freestanding Hf₀.₅Zr₀.₅O₂ membrane with (100) faces and 8 cation layers, derived from the polar oIII polymorph (Pca2_1), [001] polar axis, Hf and Zr on alternating atomic planes, pristine surfaces by r2SCAN+rVV10 (remark: not checked against measurements) => eff. coordination no., cation layer 7 from the positive-polarization side 6.2, eff. coordination no., cation layer 8 from the positive-polarization side 4.8